Within DFT-HSE06, Bi1 La4 O4 Sb1 [No. 65] is found to have an electronic density of states near the Fermi level (within about 0.4 eV) of 0.141 states/eV per atom, a G_VRH of 32.92 GPa, an E_VRH of 84.68 GPa, a maximum zone-centre phonon frequency ω_max of the modelled cell of 536.9 cm⁻¹, a La2BiO2–La2SbO2 mixing energy (I4/mmm endmembers as reference) of 0.530 meV per atom and a Poisson's ratio (Hill) of 0.286. Within r²SCAN-L, Li1 Te2 Y1 [No. 166] is found to have a calculated band gap of 1.27 eV. As1 Ga1 Hg1 S1 [No. 160] was studied in DFT-r2SCAN, where its volume equals 24.2 Å^3/atom. Within DD-RSH-CAM, Mg3 O4 Zn1 [No. 25] is found to have a calculated direct band gap of 6.277 eV. Within r²SCAN+SOC, Ge4 Nb1 V1 [No. 12] is found to have an electronic density of states near the Fermi level (within about 0.2 eV) of 0.358 states/eV per atom. Br6 Cd1 Ir1 Rb1 [No. 149] was studied in HISS, where its single-crystal elastic constant C44 equals 5.46 GPa, its maximum zone-centre phonon frequency ω_max of the modelled cell equals 230.3 cm⁻¹, its Poisson's ratio (Hill) equals 0.310, its polycrystalline P-wave velocity equals 2.323 km s⁻¹, its polycrystalline shear wave velocity equals 1.218 km s⁻¹ and its Debye temperature from elastic wave velocities equals 124.2 K. As1 Ge1 Mg1 O8 Sb1 [No. 8] was studied in r²SCAN+rVV10, where its volume equals 11.6 Å^3/atom. Within DFT-r2SCAN, La1 Lu1 P2 [No. 123] is found to have a volume of 24.7 Å^3/atom. Sc2O [Fddd] was studied in DFT-r2SCAN, where its lattice parameter a equals 6.179 Å, its unit cell dimension b equals 6.179 Å, its c-axis lattice parameter equals 9.747 Å, its density equals 3.780 g cm⁻³, its mean nearest-neighbour (NN) spacing equals 2.191 Å and its average distance between Sc and its 3 nearest neighbours equals 2.216 Å. Cd1 Hg3 S2 Se2 [No. 35] (cell parameters taken from Hg3ZnS2Se2) was studied in DFT-PBEsol (remark: without LO-TO splitting), where its top zone-centre optical mode equals 289 cm⁻¹. Within DFT-PBEsol, Cl4 K2 S1 [No. 139] (remark: doubtful) is found to have an electron effective mass m* of 0.79 m₀. Al1 In1 Te4 Zn1 [No. 82] was studied in DFT-PBEsol (remark: doubtful), where its average ε_∞ equals 9.629 and its static refractive index n(0) averaged over directions equals 3.103.